Simulation summary

With HSE06 hybrid DFT, we obtain for Ga on Si's site next to interstitial Fe in diamond cubic Si (space group Fd-3m) (in its lowest form at each charge) an ε(+1/0) − Ev of 0.24 eV, a pressure coefficient of ε(+1/0) − EV of -14 meV/GPa and a pressure coefficient of EC − ε(+1/0) of -4 meV/GPa. With HSE06 hybrid DFT, we obtain for the H_i-N_i complex in wurtzite gallium nitride (spin magnetic moments of 0 and 1 μB in charge states +2 and +1, respectively) (remark: the pair isn't bound at some charges) an ε(+2/+1) − Ev of 0.08 eV and an Ec − ε(+2/+1) of 3.13 eV. With G0W0@r2SCAN + r2SCAN relaxation energies, we obtain for N_i in Zn4SeS3 (space group P-43m) (alloy with ordered site occupancies) (remark: a lower state may be missing; the host's gap may be too narrow; not converged with the cell's size; not checked against measurements) an ε(0/-1) − Ev of 2.40 eV. With DD-RSH-CAM, we obtain for Re_Al in Al7BN8 (space group Cm) (ordered alloy, Wyckoff position 4b, coordinated by 4 N at an average distance of 1.90 Å) (remark: spin-orbit coupling matters here, and is left out; less sure for a partly filled d or f shell) an ε(+4/+3) − Ev of 0.92 eV, an Ec − ε(+4/+3) of 4.97 eV, an ε(+3/+2) − Ev of 1.82 eV, an Ec − ε(+3/+2) of 4.08 eV, an ε(+2/+1) − Ev of 3.08 eV and an Ec − ε(+2/+1) of 2.81 eV. With HSE06 hybrid DFT, we obtain for Ga on Hf's site next to W on Hf's site in HfZrO4 (space group Pc) (an ordered alloy, in its lowest form at each charge) (remark: not checked against measurements) an ε(0/-1) − Ev of 3.82 eV, a pressure coefficient of ε(0/-1) − EV of 13 meV/GPa and a pressure coefficient of EC − ε(0/-1) of -2 meV/GPa. Calculations on Ir_Sr in cubic STO (space group Pm-3m) with DD-RSH-CAM (remark: spin-orbit coupling matters here, and is left out; less sure for a partly filled d or f shell; a charge may not be stable) yield an ε(+1/0) − Ev of 2.92 eV, an Ec − ε(+1/0) of 1.35 eV, an ε(0/-1) − Ev of 2.98 eV and an Ec − ε(0/-1) of 1.29 eV. With HSE06 hybrid DFT, we obtain for the Si_Hf-V_O complex in zircon-type hafnium silicate (ground-state configuration in each charge state) (remark: not checked against measurements) an ε(0/-1) − Ev of 4.83 eV, a pressure coefficient of ε(0/-1) − EV of 50 meV/GPa and a pressure coefficient of EC − ε(0/-1) of -25 meV/GPa. With HSE06 + a hydrogenic model with r2SCAN's band mass, we obtain for Li_i in Bi3SbTe6 (space group R-3m) (alloy with ordered site occupancies) (remark: a lower state may be missing; spin-orbit coupling matters here, and is left out; this method missed its lab check) an ε(+1/0) − Ev of 0.72 eV and an Ec − ε(+1/0) of 0.00 eV. With HSE06 hybrid DFT, we obtain for Sr on Zn's site in zinc-blende ZnSe (space group F-43m) (remark: not converged with the cell's size; the host's gap may be too narrow) an ε(+1/0) − Ev of 0.19 eV and an Ec − ε(+1/0) of 2.23 eV. With r2SCAN meta-GGA, we obtain for the Hf_Al-Zr_Al complex in wurtzite aluminum nitride (space group P63mc) (ground-state configuration in each charge state) (remark: its two charges lie on unlike sites or axes; not checked against measurements) an ε(+1/0) − Ev of 3.59 eV, a pressure coefficient of ε(+1/0) − EV of -1 meV/GPa and a pressure coefficient of EC − ε(+1/0) of 43 meV/GPa. Calculations on the F_O-In_Hf complex in monoclinic hafnia (3-coordinate O site, mean O–Hf bond length 2.08 Å, spin-only moments 1 μB (charge +1) and 0 μB (charge 0)) with HISS (remark: the host itself traps this carrier about as well; this method missed its lab check) yield an ε(+1/0) − Ev of 0.87 eV and an Ec − ε(+1/0) of 5.70 eV. With DD-r2SCAN, we obtain for Cu on Zr's site in monoclinic ZrO2 (space group P21/c) (net spin 2 μB at charge +1 and 1 μB at charge 0) (remark: the same atoms are lower as another defect; the host itself traps this carrier about as well) an ε(+1/0) − Ev of 0.92 eV and an Ec − ε(+1/0) of 5.09 eV.